Calculations on the aqueous cleavage of the Si-C bond of SiF3-C≡CH (a cluster model of a low-k film, as made or after a plasma) by acid hydrolysis with H3O⁺ (3 further explicit waters, etchant at 1 mol/L, associative path) with LC-ωPBE-D3(BJ)/SMD//B3LYP-D4 (remark: this method missed its lab check; the change with temperature is unreliable; probably too high, as the hydronium must stay beside the bond) yield a log10 of the Eyring rate constant per bond (s⁻¹) at 80 °C and 1 M etchant of -7.6 and a log10 of the Eyring rate constant per bond (s⁻¹) at 160 °C and 1 M etchant of -5.7. With DFT-HSE06, we obtain for O_i–Sc_Si in 4H-carborundum (4H polytype, charge 0, spin 1/2, on the quasi-cubic site of Si, about Cs symmetry, nucleus: C with 1 O at 1.36 Å, 2 Si at 1.83 Å and 1 Sc at 2.42 Å, with the most spin) a principal ¹³C hyperfine coupling constant of smallest magnitude of 5.51 MHz, a principal ¹³C hyperfine coupling constant of intermediate magnitude of 8.74 MHz, a principal ¹³C hyperfine coupling constant of largest magnitude of 191 MHz and a core spin-polarisation contribution to the ¹³C Fermi contact term of -69.8 MHz. Calculations on one F atom on free-standing graphene with a divacancy rebuilt as three pentagons and three heptagons with transition-state theory on HSE06-D3(BJ) on r2SCAN+rVV10 geometries (remark: not checked against measurements; bonds of the sheet break open; the atom probably desorbs more easily than it passes; rough, by a factor of ten or more; no tunnelling) yield a base-10 logarithm of the through-sheet barrier-crossing rate in s⁻¹ (from the landing position, 25 °C) of -60.4 and a base-10 logarithm of the through-sheet barrier-crossing rate in s⁻¹ (from the landing position, 400 °C) of -19.8. Calculations on a layer of atomic F on the Ru/Si-terminated CsCl-type RuSi(110) surface (9.6 F atoms/nm²) with r2SCAN+rVV10 on rescaled rev-vdW-DF2 geometries (remark: the same calculation in rev-vdW-DF2 missed its lab check on pure metals; metastable, as a structure with another adatom moved lies lower) yield a reaction energy per F atom for HF(g) → F* + ½ H2(g), negative if exothermic of -0.76 eV.